Calculated properties

The reaction H(g) + Cl* → HCl(g) (abstraction by a radical) at a surface Si atom on Cl-covered Si(001)-2×1, with one C atom just under the site (2.36 nm² cell) was studied in r2SCAN+rVV10 (remark: this method missed its lab check on barriers), where its activation energy from the adsorbed state equals 0.29 eV, its TS energy vs. separated reactants equals 0.22 eV, its reverse activation energy from the adsorbed products equals 0.81 eV and its maximum uphill energy along the full pathway through desorption, from any state to any later one equals 0.29 eV.
HF$_2$⁻-induced Si–H bond rupture in Si(SiH$_3$)(OH)$_2$-H (a molecular model of silicon) in aqueous media (3 additional explicit water molecules, 1 M etchant, associative mechanism) was studied in ωB97M-V/C-PCM//B3LYP-D4 (remark: this method missed its lab check), where its relative Gibbs energy of the pre-reactive complex (25 °C, separated reactants as zero) equals 9.4 kJ mol⁻¹, its free energy of the Si–F bond-forming transition state TS1 relative to the isolated reactants at 25 °C equals 49.7 kJ mol⁻¹, its free energy ΔG of the reaction intermediate referenced to infinitely separated reactants (adduct, 25 °C) equals 26.0 kJ mol⁻¹, its Gibbs free energy of TS2 (Si–H bond cleavage with H transfer) relative to the separated reactants at 25 °C equals 46.1 kJ mol⁻¹ and its product-complex free energy at 25 °C, referenced to the free reactants equals -88.9 kJ mol⁻¹.
the gas-phase ligand exchange Rh(acac)(cod) + Zn(C2H5)2 → Rh(C2H5)(cod) + Zn(C2H5)(acac) (acac: acetylacetonate, cod: 1,5-cyclooctadiene) was studied in PBE0-D3(BJ)//ωB97X-D3(BJ) (remark: not checked against measurements), where its ΔH$_r$(T = 298 K) equals 22.9 kJ mol⁻¹.
Within ωB97M-V without VV10//ωB97X-D3(BJ), gaseous Zr(SMe)4 (name: tetrakis(methanethiolato)zirconium) is found to have a μ of 0.04 D.